Calculated properties

According to HSE06, Pb3TeO4I2 (space group Amm2, No. 38) has a ΔH_f of -1.06 eV per atom.
According to HSE06, Na3AgBr3I (space group Pm-3m, No. 221) has a mass per unit volume of 4.033 g/cm³, a mean nearest-neighbour (NN) spacing of 3.035 Å, a unit cell dimension a of 6.071 Å, an average distance between Na and its 6 nearest neighbours of 3.035 Å and an average distance between Ag and its 6 nearest neighbours of 3.035 Å.
According to PET-MAD-S 1.6 (machine-learned potential), Ta2NbAu (space group P4/mmm, No. 123) has a bulk modulus of 165 GPa.
At the HSE06 level, Ga4Al2N4SbP (space group Cm, No. 8) shows a ΔH_f of -0.34 eV per atom.
At the SG4 level, BeZnS2 (space group Pmc2_1, No. 26) shows a V/N of 16.5 Å3/atom.
According to r2SCAN, Ba2LaRuO6 (space group P-1, No. 2) (at 4 GPa) (remark: not the ground state) has a lowest zone-center optical phonon frequency (negative if imaginary) of 51.47 cm-1.
According to PET-OMat-S (machine-learned potential), Cu2Ag2Zn (space group I4/mmm) (on the lattice of Pd2Ag2Zn) has a lowest zone-center optical phonon frequency (negative if imaginary) of 65.86 cm-1.
At the PET-OMat-S+D3(BJ) (machine-learned potential) level, ZrTe2S6 (space group C2/m, No. 12) (-3% biaxial strain in the (001) plane) shows a strain energy per atom of 9.419 meV/atom and an avg. in-plane stress (+ = tension) of -2.300 GPa.